Calculated properties

1. TeSe5 (#5): PET-MAD-S 1.6 (machine-learned potential) (remark: doubtful: the cell and its end members may not have kept one structure) mixing enthalpy (reference states: Te and Se, both in space group P3121) -0.445 meV per atom
2. Te5Se (C2): r²SCAN+D4 (remark: doubtful: it includes the strain energy of another functional's geometry) mixing enthalpy (reference states: Te and Se, both in space group P3121) -1.931 meV per atom